Simulation summary

AlGa2P3O12 in C2 (+3% uniaxial strain along [010]) was studied in HSE06@PBE, where its calculated minimum direct band gap equals 6.609 eV.
PtPdNi2 in I-4m2 was studied in LDA, where its net magnetic moment μ equals 0.51 Bohr magnetons per atom.
Hg5Se2Te3 in I-4m2 was studied in PET-OMAD-S (machine-learned potential) (remark: without LO-TO splitting), where its highest optical phonon frequency at Γ equals 153 1/cm.
Within GGA-PBE, K2IBr in P4/mmm is found to have a calculated density of 3.222 g cm⁻³, an average nearest-neighbor distance ⟨d_NN⟩ of 3.599 Å, a lattice parameter a of 4.188 Å, a c-axis lattice parameter of 8.372 Å and a mean K-site bond distance (CN = 14) of 3.868 Å.
Within AM05, Cu3Au-type TiPt3 ((001)-plane biaxial strain: +2.4%) is found to have a density of states within about 0.2 eV of the Fermi energy of 0.417 states/eV per atom, a Fermi velocity averaged over the Fermi surface of 2.699 10⁵ m/s, a ΔE vs. the undeformed cell of 17.09 meV/atom and a ⟨σ_∥⟩ (tension positive) of 7.447 GPa.
A 2D sheet of WMoS4 (+1.5% in-plane biaxial strain) was studied in revPBE, where its ΔE vs. the undeformed cell equals 6.479 meV/atom and its mean in-plane 2D stress (positive = tensile) equals 2.350 N/m.
Within LDA, GaAl4Sb5 in Cm (+1.2% biaxial strain in the (100) plane) is found to have a directional harmonic mean hole mass ⟨1/m_h*⟩⁻¹ of 0.108 m_e.
Within GGA-PBEsol, barium hydride in Pnma (+1.2% uniaxial deformation along [100]) is found to have a ΔE vs. the undeformed cell of 0.183 meV/atom and a σ (uniaxial, tension positive) of 0.399 GPa.
Ga3P2As in P3m1 was studied in PET-OMAD-S (machine-learned potential), where its bulk elastic modulus equals 73 GPa.
Sn8S2Se3Te3 in Pmm2 was studied in HSE06@PBE (remark: doubtful: the gap is so narrow that the bands may be crossed or inverted), where its calculated VBM–CBM gap equals 0.07 eV.
A sheet of Ga3N3H2 was studied in HSE06@PBE (remark: doubtful), where its E_vac − E_VBM equals 2.72 eV.
Within PET-OMAD-S (machine-learned potential), NASICON-type CaTi4P6O24 (+1.5% uniaxial deformation along [0001]) is found to have a mean atomic volume of 13.0 A^3/atom.
TiTaN2 in P4/mmm was studied in AM05, where its density of states within about 0.2 eV of the Fermi energy equals 0.445 states/eV per atom and its Fermi velocity averaged over the Fermi surface equals 8.089 10⁵ m/s.
Within GGA-PBE, a 2D sheet of WMo2S6 is found to have an electron affinity of 4.13 eV.
SnSi4C5 in I-4 was studied in MACE-MPA-0 (machine-learned potential), where its minimum optical phonon frequency ω_min at the Γ point (imaginary modes negative) equals 203.1 1/cm.
Within rev-vdW-DF2, Ge2SSe in Pmn21 (-0.5% uniaxial deformation along [100]) is found to have a ΔE vs. the undeformed cell of 0.023 meV/atom and a σ (uniaxial, tension positive) of -0.221 GPa.
Within GGA-PBEsol, MgCdZnO3 in Cm (shear strain of +3% between the [010] and [001] directions) is found to have a ΔE vs. the undeformed cell of 1.908 meV/atom and a τ of 1.559 GPa.
Within r2SCANh, rock-salt ScN in Fm-3m (+2.4% biaxial strain in the (001) plane) is found to have a calculated minimum direct band gap of 1.989 eV. Experiment gives unstrained ScN (rock-salt, Fm-3m) a smallest direct gap of 2.1 eV.
AuCuSn2 in R3 was studied in LAK (remark: doubtful: it includes the strain energy of another functional's geometry), where its formation energy per atom equals 0.06 eV atom⁻¹.
Within GGA-PBEsol, SnGe4Te5 in Cm is found to have a lattice parameter a of 7.439 Å, a unit-cell edge length b of 4.210 Å, a c-axis lattice parameter of 17.44 Å, a calculated density of 6.421 g cm⁻³, an average nearest-neighbor distance ⟨d_NN⟩ of 2.857 Å and a conventional unit-cell parameter β of 97.37 degrees.
Within rev-vdW-DF2, Y2AuAlTe5 in P3m1 is found to have a mean atomic volume of 29.7 A^3/atom.
Within revPBE, a 2D sheet of InSbSeTe2 (+6% in-plane biaxial strain) is found to have an electron effective mass m* of 0.16 m_e.
Pb2HfTiO6 in Fm-3m was studied in SevenNet-l3i5 (machine-learned potential), where its mean atomic volume equals 13.4 A^3/atom.
TaNbCo4 in P-6m2 (+1.2% biaxial strain in the (0001) plane) was studied in GGA-PBEsol (remark: doubtful), where its minimum first-shell coordination distance d_min of Ta equals 2.726 Å.